Simulation summary

Mg6PtIn2 (space group P-62m) | r²SCAN | Pt 5d electron count per atom (filled states) 9.5 | occupied Pt 5d band center relative to the Fermi level -3.42 eV | In 5s electron count per atom (filled states) 1.6 | occupied In 5s band center relative to the Fermi level -5.53 eV | In 5p electron count per atom (filled states) 3.3 | occupied In 5p band center relative to the Fermi level -2.46 eV